Calculated properties

[DFT (r2SCAN)] amorphous InZnO_x (In/Zn = 1/3), Zn atom (bonded to 4 O; 3.37 Å from the defect) at interstitial H (charge -1; as H on metal; nearest metals Zn at 1.6 Å, Zn at 2.4 Å, Zn at 2.4 Å, Zn at 2.7 Å and Zn at 3.2 Å) (remark: such values missed their lab check; a learned potential made the glass; usually not the lowest form at this charge; includes a lasting rearrangement of the glass): quadrupole coupling C_Q of ⁶⁷Zn = -12.1 MHz, field-gradient asymmetry η = 0.50